Calculated properties

We ran r2SCAN on TiAl [P21/m] and found that its V/N is 16.0 Å³/atom.

When Pd3Nb2O8 [P-1] is calculated with SevenNet-l3i5 (machine-learned potential), the Voigt–Reuss–Hill shear modulus is 26.69 GPa, the E_Hill is 70.08 GPa, the ν_H is 0.313, the polycrystalline P-wave velocity is 4.079 km/s, the v_t (polycrystal) is 2.129 km/s and the Debye temperature (elastic) is 296.2 K.

When In3AlAs3Bi [R3m] is calculated with rVV10 (remark: doubtful: it includes the strain energy of another functional's geometry), the formation enthalpy is -0.11 eV/atom.

When SrCa2As2 [P-3m1] is calculated with optB88-vdW, the formation enthalpy is -1.26 eV/atom.

When Mg4GeSe4S [Cm] is calculated with HSE06, the m_e* is 0.14 m₀.

When CdIr2Sn2 [P-3m1] (+3% biaxial strain in the (0001) plane, other dimensions held) is calculated with r2SCAN, the DOS within ~0.2 eV of E_F is 0.462 states/eV per atom and the direction-averaged in-plane stress σ_ip (positive for tension) is 7.771 GPa.

When CdSn4Te5 [I4] is calculated with PBEsol, the calculated band gap E_g is 0.00 eV.

When PdZn5 [P-62m] is calculated with SevenNet-0 (machine-learned potential) (remark: doubtful: it relaxed to a cell whose proportions differ from the given one's by over 8%), the formation enthalpy is -0.25 eV/atom.